isolated Zn⁰–Ru⁰ atom pair, lowest electronic state found, relative to the separated-atom limit by scalar-relativistic MP2 (remark: not checked against measurements) → interaction energy at a separation of 0.7 Å 590.0 eV, interaction energy at a separation of 0.8 Å 346.9 eV, interaction energy at a separation of 0.9 Å 213.0 eV, interaction energy at a separation of 1 Å 133.1 eV, interaction energy at a separation of 1.1 Å 83.52 eV, interaction energy at a separation of 1.2 Å 52.70 eV
an isolated pair of neutral He and Ar atoms, lowest electronic state found, relative to the separate atoms by scalar-relativistic r2SCAN (remark: this method missed its lab check on noble gases' repulsion below 80 eV) → interaction energy at a separation of 0.05 Å 7409.8 eV, interaction energy at a separation of 0.07 Å 4743.3 eV, interaction energy at a separation of 0.1 Å 2836.6 eV, interaction energy at a separation of 0.125 Å 2006.1 eV, interaction energy at a separation of 0.15 Å 1492.7 eV, interaction energy at a separation of 0.2 Å 921.1 eV
an isolated pair of neutral He and Au atoms, lowest electronic state found, relative to the separate atoms by scalar-relativistic r2SCAN (remark: not checked against measurements) → interaction energy at a separation of 0.8 Å 51.80 eV, interaction energy at a separation of 0.9 Å 31.65 eV, interaction energy at a separation of 1 Å 19.49 eV, interaction energy at a separation of 1.1 Å 12.06 eV, interaction energy at a separation of 1.2 Å 7.529 eV, interaction energy at a separation of 1.3 Å 4.772 eV
isolated As⁰–Ir⁰ atom pair, lowest electronic state found, relative to the separated-atom limit by scalar-relativistic r2SCAN (remark: not checked against measurements) → interaction energy at a separation of 0.35 Å 8719.5 eV, interaction energy at a separation of 0.4 Å 5963.9 eV, interaction energy at a separation of 0.45 Å 4207.7 eV, interaction energy at a separation of 0.5 Å 3013.3 eV, interaction energy at a separation of 0.6 Å 1573.6 eV, interaction energy at a separation of 0.7 Å 874.6 eV
an isolated pair of neutral Ni and As atoms, lowest electronic state found, relative to the separate atoms by scalar-relativistic PBE0 (remark: not checked against measurements) → interaction energy at a separation of 0.25 Å 9511.5 eV, interaction energy at a separation of 0.3 Å 6239.4 eV, interaction energy at a separation of 0.35 Å 4188.8 eV, interaction energy at a separation of 0.4 Å 2831.7 eV, interaction energy at a separation of 0.45 Å 1984.9 eV, interaction energy at a separation of 0.5 Å 1441.0 eV
an isolated pair of neutral Ta and Re atoms, lowest electronic state found, relative to the separate atoms by scalar-relativistic Hartree-Fock (remark: not checked against measurements) → interaction energy at a separation of 1 Å 268.0 eV
an isolated pair of neutral Mo and In atoms, lowest electronic state found, relative to the separate atoms by scalar-relativistic CCSD(T) (remark: not checked against measurements) → interaction energy at a separation of 0.9 Å 358.6 eV, interaction energy at a separation of 1 Å 228.5 eV, interaction energy at a separation of 1.1 Å 150.4 eV, interaction energy at a separation of 1.2 Å 101.0 eV, interaction energy at a separation of 1.3 Å 68.47 eV, interaction energy at a separation of 1.4 Å 46.14 eV
isolated Li⁰–W⁰ atom pair, lowest electronic state found, relative to the separated-atom limit by scalar-relativistic MP2 (remark: not checked against measurements; lacks spin-orbit coupling, which matters here) → interaction energy at a separation of 1.3 Å 8.329 eV, interaction energy at a separation of 1.4 Å 5.956 eV, interaction energy at a separation of 1.5 Å 4.462 eV, interaction energy at a separation of 1.8 Å 0.835 eV, interaction energy at a separation of 2 Å -0.385 eV
isolated Ar⁰–Ba⁰ atom pair, lowest electronic state found, relative to the separated-atom limit by scalar-relativistic ωB97M-V (remark: not checked against measurements) → interaction energy at a separation of 0.25 Å 10268.1 eV, interaction energy at a separation of 0.3 Å 6703.0 eV, interaction energy at a separation of 0.35 Å 4520.2 eV, interaction energy at a separation of 0.4 Å 3180.6 eV, interaction energy at a separation of 0.45 Å 2319.0 eV, interaction energy at a separation of 0.5 Å 1736.8 eV
isolated O⁰–Nb⁰ atom pair, lowest electronic state found, relative to the separated-atom limit by scalar-relativistic ωB97M-V (remark: not checked against measurements) → interaction energy at a separation of 1 Å 34.06 eV, interaction energy at a separation of 1.1 Å 16.35 eV, interaction energy at a separation of 1.2 Å 5.752 eV, interaction energy at a separation of 1.3 Å -0.665 eV, interaction energy at a separation of 1.4 Å -4.442 eV
isolated Ti⁰–Xe⁰ atom pair, lowest electronic state found, relative to the separated-atom limit by scalar-relativistic ωB97M-V (remark: not checked against measurements) → interaction energy at a separation of 2 Å 5.347 eV, interaction energy at a separation of 2.2 Å 2.726 eV, interaction energy at a separation of 2.4 Å 1.472 eV, interaction energy at a separation of 2.6 Å 0.869 eV, interaction energy at a separation of 2.8 Å 0.560 eV, interaction energy at a separation of 3 Å 0.375 eV
isolated Ge⁰–Nb⁰ atom pair, lowest electronic state found, relative to the separated-atom limit by scalar-relativistic CCSD(T) (remark: not checked against measurements) → interaction energy at a separation of 1.5 Å 15.81 eV, interaction energy at a separation of 1.6 Å 9.282 eV, interaction energy at a separation of 1.8 Å 1.758 eV, interaction energy at a separation of 2 Å -1.307 eV, interaction energy at a separation of 2.2 Å -2.235 eV